{"compound": "Al3Ga2In3P3N5", "space_group": "Cm", "method": "vdW-DF", "formation energy from the elements [eV/atom]": -0.42}